Formula	Space group	Case	Functional	Remark	Result
GeSSe	P3m1, #156	2D sheet, 2-layer stack	revPBE+D3(BJ)	-	calculated electronic band gap 0.00 eV
CdI2-type MgI$_{2}$	P$\bar{3}$m1, #164	2D sheet, 2-layer stack	HSE06@PBE	-	calculated electronic band gap 4.57 eV
211 MAX phase Nb$_{2}$AlC	-	(10$\bar{1}$0) surface plane, 5.4 Å thick	DFT-r2SCAN	doubtful	D(E) averaged from about 0.2 eV below to about 0.2 eV above E$_{F}$ 0.479 states/eV per atom
TiSnS$_{4}$	Imma, #74	-	DFT-PBEsol	doubtful: it includes the strain energy of another functional's geometry	ΔE$_{f}$ -0.83 eV per atom
Hg$_{2}$SSe	P3m1, #156	(11$\bar{2}$0) surface plane, 6.4 Å thick	DFT-PBE	-	E$_{vac}$ − E$_{VBM}$ 5.61 eV
In$_{2}$PBr	Pmn2$_{1}$, #31	-	DFT-PBEsol	without LO-TO splitting	ω$_{max}$(Γ) 320 1/cm
2H-SiC	P63mc	(10-10) surface, 13.3 Å film, hydrogen-capped	HSE06@PBE	-	E$_{vac}$ − E$_{VBM}$ 5.53 eV
InGaAl2Se2S4	Pm	-	r²SCAN+D3(BJ)	-	calculated electronic band gap 1.19 eV
SnSi$_{2}$Ge$_{3}$	Imm2, #44	(010) surface plane, slab thickness 6.1 Å, H-passivated	DFT-PBE	-	E$_{vac}$ − E$_{VBM}$ 4.33 eV
AuAgHg$_{2}$	Pmm2, #25	Pd$_{Au}$ defect, (001) biaxial strain ε$_{∥}$ = -1.5% (ordered-cell indexing), 25% Pd	DFT-PBEsol	-	D(E) averaged from about 0.4 eV below to about 0.4 eV above E$_{F}$ 0.317 states/eV per atom
ZrTiS$_{3}$Se	P3m1, #156	Sb$_{Zr}$ defect, 1 out of 4	r²SCAN+D3(BJ)	doubtful	total magnetization of the cell 0.125 μ_B; max. atomic spin moment m$_{s}$ 0.020 μ_B
MgZnO2	R-3m	(10-10) surface, 5.3 Å film	HSE06@PBE	-	CBM depth below vacuum 3.59 eV